formula	symmetry	case	theory	remark	result
Hf₂InC (hafnium indium carbide)	R3m	Nb on the Hf site (NbHf) (site 1 of 2), 1 in 14	DFT (r2SCAN)	-	substitution energy E_sub 0.58 eV
VTiTaC₃ (vanadium titanium tantalum carbide)	P3m1	neutral C vacancy defect (Va_C) (next to 3 Ta and 3 Ti), 24-atom cell, from the pure elements	DFT (PBEsol)	-	energy of formation 0.91 eV
PbClBr	Pnma	-	BLYP	-	calculated smallest direct gap 3.512 eV
Co₅Al₆ intermetallic	C2/m	Cd on the Al site (CdAl) (12-fold site), 1 in 18	rev-vdW-DF2	-	N(E) within ~0.4 eV of EF 0.482 states/eV per atom
BaN₃Cl	P2₁/m	(010)-oriented surface, 8.9 Å film	BEEF-vdW	doubtful: it includes the strain energy of another functional's geometry	surface energy 0.35 J/m2
Ag₂MgSiTe₄	I4̄2m	(100)-oriented surface, 15.7 Å film	DFT (r2SCAN)	-	IP 5.69 eV
CoPtPdNi₅ intermetallic	P4/mmm	-	MACE-MPA-0 (machine-learned potential)	-	volume per atom 12.3 Å^3/atom
CoNi₂ intermetallic	-	(001) surface slab, about 12 Å thick ({111} on the underlying cubic axes)	hybrid DFT (HSE06)	-	magnetic moment per atom 1.19 μB/atom
Ti₄Pd intermetallic	I4/mmm	(001)-oriented surface, 8.5 Å film	DFT (PBEsol)	-	N(E) within ~0.2 eV of EF 1.232 states/eV per atom
YRu2Zn2C	P4/mmm	neutral Y vacancy, 24-atom cell, from the pure elements	optB88-vdW	doubtful: it includes the strain energy of another functional's geometry	energy of formation 4.45 eV
Mg5Zn4	I4/mmm	(100) surface, 8.7 Å film	DFT-LDA	doubtful: it includes the strain energy of another functional's geometry	surface energy 0.79 J/m2
As₃Se₂SCl₃	R3	-	PBEsol+D3	-	ΔEf -0.59 eV atom⁻¹
Sr₃CaZr₄O₁₂ (strontium calcium zirconium oxide)	P4̄2m	-	DFT (r2SCAN)	-	volume per atom 13.8 Å^3/atom
Cr3Rh5	Amm2	-	DFT (r2SCAN)	doubtful	volume per atom 13.7 Å^3/atom
LaPtAs	P63/mmc	-	MS1	-	N(E) within ~0.4 eV of EF 0.320 states/eV per atom
CaInGe	P63/mmc	neutral Ca vacancy (next to 6 Ge), 36-atom cell	DFT-LDA	-	N(E) within ~0.4 eV of EF 0.196 states/eV per atom
ordered Cd₀.₂₅Hg₀.₇₅Te	R3m	(112̄0)-oriented surface, 11.5 Å film	HISS	-	CBM depth below vacuum 4.18 eV
Au2SnBi	P-6m2	-	DFT (PBEsol)	doubtful	mean carrier speed at the Fermi energy 8.000 10⁵ m/s
ordered Ge₀.₅Si₀.₅O₂	Cmmm	S on the O site (SO) (next to 2 Ge and 1 Si), 1 in 32	HISS	-	calculated max. energy gap near EF 5.321 eV; calculated HOMO-LUMO gap 5.321 eV
AuRbI₄O₁₂	C2	neutral Au-on-I antisite (AuI) (site 1 of 2), 36-atom cell	DFT-LDA	-	total magnetization of the cell 2.001 μ_B; maximum spin magnetic moment on a single atom 0.628 μ_B
VNbO₄ (vanadium niobium oxide)	Pbcn	-	DFT (r2SCAN)	-	N(E) within ~0.4 eV of EF 0.218 states/eV per atom; spin polarization ratio near the Fermi energy 98.93 %; maximum spin magnetic moment on a single atom 1.524 μ_B
SnPb₂S₂Te	P3̄m1	neutral Sn-on-Pb antisite (SnPb), 24-atom cell	hybrid DFT (HSE06)	-	average outward movement of the atoms coordinating the defect site -0.104 Å; maximum host-atom displacement 0.251 Å
ordered Hf₀.₅Ti₁.₅Mn	P4/mmm	-	HISS	-	N(E) within ~0.2 eV of EF 0.629 states/eV per atom
In₂AlAs₃ (indium aluminum arsenide)	C222₁	Ge on the As site (GeAs) (next to 2 Al and 2 In), 1 in 12	hybrid DFT (HSE06)	-	substitution energy E_sub 1.96 eV